{"formula": "Ag2Mo2O7", "sg": "P-1, no. 2", "xc": "r2SCAN with HSE06 band edges", "n-type doping limit (E_CBM − E_F) [eV]": 1.14}
{"formula": "BaP10", "sg": "Cmc21, no. 36", "xc": "r2SCAN with HSE06 band edges", "n-type doping limit (E_CBM − E_F) [eV]": -0.08}
{"formula": "ZnRhF5", "sg": "C2/c, no. 15", "xc": "r2SCAN with HSE06 band edges", "remark": "only lower bounds", "n-type doping limit (E_CBM − E_F) [eV]": 1.11}
{"formula": "BaCu6Ge2S8", "sg": "Pbcm", "xc": "r2SCAN with HSE06 band edges", "n-type doping limit (E_CBM − E_F) [eV]": 0.91}
{"formula": "Ba2TiS4", "sg": "Pnma, no. 62", "xc": "r2SCAN+rVV10 with HSE06 band edges", "n-type doping limit (E_CBM − E_F) [eV]": 0.32}
{"formula": "HgCd2S3", "sg": "Cmc21, no. 36", "xc": "r2SCAN+rVV10 with HSE06 band edges", "n-type doping limit (E_CBM − E_F) [eV]": -0.46}
{"formula": "SrAu2S2", "sg": "I41/amd, no. 141", "xc": "r2SCAN+rVV10 with HSE06 band edges", "n-type doping limit (E_CBM − E_F) [eV]": 0.92}
{"formula": "BaCuSeF", "sg": "P4/nmm", "xc": "r2SCAN with HSE06 band edges", "n-type doping limit (E_CBM − E_F) [eV]": 1.83}
{"formula": "Li3BS3", "sg": "Pnma", "xc": "r2SCAN with HSE06 band edges", "n-type doping limit (E_CBM − E_F) [eV]": 1.47}
{"formula": "KNaLaNbO5", "sg": "P4/nmm, no. 129", "xc": "r2SCAN with HSE06 band edges", "remark": "only lower bounds", "n-type doping limit (E_CBM − E_F) [eV]": 0.05}
{"formula": "MoS2", "sg": "P63/mmc, no. 194", "xc": "r2SCAN+rVV10 with HSE06 band edges", "remark": "The perfect crystal gains by a distortion that a defect or a carrier set off in another calculation, so it is probably unstable at 0 K, and these numbers are for the undistorted form", "n-type doping limit (E_CBM − E_F) [eV]": -0.94}
{"formula": "AgIn(SO4)2", "sg": "C2/m", "xc": "r2SCAN with HSE06 band edges", "remark": "only lower bounds", "n-type doping limit (E_CBM − E_F) [eV]": 2.14}
{"formula": "AsO2", "sg": "Pnma, no. 62", "xc": "r2SCAN+rVV10 with HSE06 band edges", "n-type doping limit (E_CBM − E_F) [eV]": 1.83}
{"formula": "AuAlTe2", "sg": "P42/m, no. 84", "xc": "r2SCAN+rVV10 with HSE06 band edges", "n-type doping limit (E_CBM − E_F) [eV]": 0.81}
{"formula": "Ba4Nb2TeO12", "sg": "R3m", "xc": "r2SCAN with HSE06 band edges", "remark": "Its two limits cross in one growth, so at every Fermi level some native defect's formation energy is below zero, and by these energies the crystal would disorder or decompose in that growth", "n-type doping limit (E_CBM − E_F) [eV]": 2.18}
{"formula": "Ag25Bi3O18", "sg": "P-3", "xc": "r2SCAN with HSE06 band edges", "n-type doping limit (E_CBM − E_F) [eV]": -0.14}
{"formula": "Rb2PdF6", "sg": "Fm-3m, no. 225", "xc": "r2SCAN with HSE06 band edges", "remark": "only lower bounds", "n-type doping limit (E_CBM − E_F) [eV]": -0.36}
{"formula": "Ba3(BO3)P", "sg": "P63/mmc, no. 194", "xc": "r2SCAN with HSE06 band edges", "n-type doping limit (E_CBM − E_F) [eV]": -0.08}
{"formula": "ZrS2", "sg": "R-3m, no. 166", "xc": "r2SCAN+rVV10 with HSE06 band edges", "n-type doping limit (E_CBM − E_F) [eV]": -0.94}
{"formula": "BaMo4O8(PO4)2", "sg": "I-42m, no. 121", "xc": "r2SCAN with HSE06 band edges", "remark": "only lower bounds", "n-type doping limit (E_CBM − E_F) [eV]": 0.50}
{"formula": "Cs3LiTi7O16", "sg": "P1", "xc": "r2SCAN with HSE06 band edges", "remark": "only lower bounds", "n-type doping limit (E_CBM − E_F) [eV]": 0.00}
{"formula": "Sr2Al2O5", "sg": "Ima2", "xc": "r2SCAN with HSE06 band edges", "n-type doping limit (E_CBM − E_F) [eV]": 0.79}
{"formula": "K2TeO3", "sg": "P-3, no. 147", "xc": "r2SCAN with HSE06 band edges", "n-type doping limit (E_CBM − E_F) [eV]": 0.79}
{"formula": "ScSe2", "sg": "C2/m", "xc": "r2SCAN with HSE06 band edges", "n-type doping limit (E_CBM − E_F) [eV]": 0.17}